crystal & space group & case & method & remark & result \\
\hline
MnFeNi & No. 156 & (112̄0) facet, 6.1 Å film & PBEsol & doubtful & near-Fermi-level density of states (DOS, window half-width ≈ 0.2 eV) 1.631 states/eV per atom \\
TiPdGe & No. 189 & (101̄0) facet, 9.5 Å film & PBEsol & - & near-Fermi-level density of states (DOS, window half-width ≈ 0.2 eV) 0.897 states/eV per atom \\
GaAlAsBi & No. 160 & - & r²SCAN & - & near-Fermi-level density of states (DOS, window half-width ≈ 0.2 eV) 0.048 states/eV per atom \\
ZrLi & No. 129 & (100) facet, 7.5 Å film & PBEsol & - & near-Fermi-level density of states (DOS, window half-width ≈ 0.2 eV) 0.960 states/eV per atom \\
metallic lithium & No. 229 & (110) facet, 12.1 Å film & r²SCAN & - & near-Fermi-level density of states (DOS, window half-width ≈ 0.2 eV) 0.473 states/eV per atom \\
tetragonal WSi2 & I4/mmm & - & AM05 & - & near-Fermi-level density of states (DOS, window half-width ≈ 0.2 eV) 0.087 states/eV per atom \\
titanium monosulphide & - & (101̄0)-oriented film, about 8 Å thick & PBE & - & near-Fermi-level density of states (DOS, window half-width ≈ 0.2 eV) 1.207 states/eV per atom \\
WMo₂AlN₄ & No. 8 & - & r²SCAN & - & near-Fermi-level density of states (DOS, window half-width ≈ 0.2 eV) 0.347 states/eV per atom \\
TlBi₂ & No. 191 & - & r²SCAN & - & near-Fermi-level density of states (DOS, window half-width ≈ 0.2 eV) 0.474 states/eV per atom; average Fermi velocity 10.46 10⁵ m/s \\
FeCo & - & (110)-oriented film, about 10 Å thick & WC & - & near-Fermi-level density of states (DOS, window half-width ≈ 0.2 eV) 0.687 states/eV per atom; spin polarization near the Fermi level -47.96 %; maximum local spin moment 2.812 μB \\
NbWS₄ & No. 59 & 2D form, 2 layers & PBE & - & near-Fermi-level density of states (DOS, window half-width ≈ 0.2 eV) 0.453 states/eV per atom \\
ordered PtGe₀.₅Si₀.₅ & No. 31 & (100) facet, 7.3 Å film & PBE & - & near-Fermi-level density of states (DOS, window half-width ≈ 0.2 eV) 0.406 states/eV per atom \\